Formula, Symmetry, Method, Remark, Extinction coefficient at 193 nm
rhombohedral LiRhSe2, "R-3m, No. 166", PBEsol, -, 1.947
tetragonal As2Mg2Sr, "I4/mmm, No. 139", PBEsol, -, 2.135
TlRbHgTe, F-43m, WC, -, 0.800
hexagonal BiLiSr, "P63/mmc, No. 194", SOGGA11, -, 1.629
cubic F6Rb2Ti, "Fm-3m, No. 225", HSE06, doubtful: two programs disagree under PBEsol, 0.000